Crystal & Symmetry & Case & Theory & Remark & Mean electron effective mass [electron masses] & observed \\
\hline
Na2LiS3 & Amm2 & - & GGA-PBEsol & - & 0.33 & - \\
rhombohedral Ga$_{2}$InN$_{3}$ & No. 146 & uniaxial [0001] strain of -0.8% & mBJ & - & 0.19 & - \\
monoclinic zirconium dioxide & - & +1.5% (001) biaxial strain & LDA & doubtful & 1.46 & - \\
TaVO5 & P21/m & +2.4% biaxial strain in the (001) plane & GGA-PBE & - & 2.94 & - \\
monoclinic Mg$_{3}$Zn$_{5}$O$_{8}$ & No. 6 & uniaxial [001] strain of -2% & PW91 & - & 0.25 & - \\
La2TaNbO8 & P2 & +0.5% uniaxial strain along [001] & GGA-PBEsol & - & 2.29 & - \\
monoclinic SnGe$_{3}$S$_{2}$Se$_{2}$ & No. 6 & - & GGA-PBE & - & 0.22 & - \\
α-silicon nitride & - & +2.4% (0001) biaxial strain & vdW-DF-cx & - & 0.73 & Si3N4 (amorphous): electron mass 0.5 m_e (film, approximate value) \\
Ga3AlAs4 & R3m & - & GGA-PBEsol & - & 0.04 & - \\
tetragonal Ba$_{2}$ZrTiO$_{6}$ & No. 99 & -3.6% (001) biaxial strain & PBEsol+U & - & 0.81 & - \\
orthorhombic Cd$_{3}$SeTe$_{2}$ & No. 44 & -0.75% (010) biaxial strain & WC & - & 0.05 & - \\
rhombohedral CdBe$_{3}$SSe$_{3}$ & No. 160 & - & GGA-PBE & - & 0.28 & - \\
tetragonal hafnium orthosilicate & No. 113 & pressurized to 5 GPa & GLLB-SC & - & 2.29 & - \\
monoclinic Mg$_{2}$CdSn$_{5}$O$_{8}$ & No. 6 & - & r²SCAN & - & 0.52 & - \\
SnSb$_{2}$S$_{2}$Te$_{2}$ & - & isolated sheet & revPBE & doubtful: the gap is so narrow that the bands may be inverted & 0.23 & - \\
monoclinic Mg$_{3}$Al$_{2}$N$_{4}$ & No. 15 & uniaxial strain ∥ [100]: +2.4%, transverse dimensions constant & GGA-PBE & - & 0.25 & - \\
rhombohedral SnSi$_{7}$C$_{8}$ & No. 160 & - & GFN1-xTB (tight binding) & - & 0.83 & - \\
Sn4S5Se3 & R3m & -0.75% uniaxial strain along [1-100] & LDA & - & 0.31 & - \\
hexagonal germanium carbide & No. 194 & - & LDA & doubtful: the gap is so narrow that the bands may be inverted & 0.08 & - \\
cubic Li$_{6}$CdCl$_{8}$ & No. 225 & - & RPBE & - & 0.55 & - \\
elpasolite (dipotassium sodium hexafluoroaluminate) & - & - & GGA-PBEsol & - & 0.53 & - \\
orthorhombic SnGe$_{3}$Si$_{2}$N$_{8}$ & No. 44 & -2% (001) biaxial strain & GGA-PBEsol & - & 0.43 & - \\
HfPtSSe$_{3}$ & - & isolated sheet & GGA-PBE & - & 0.51 & - \\
niobium oxide diiodide & - & isolated sheet & r²SCAN & doubtful & 0.41 & - \\